First-principles data

PdNiSi2 (space group Pmn21) was studied in DFT (LDA) (remark: doubtful: it includes the strain energy of another functional's geometry), where its formation energy equals -0.54 eV per atom.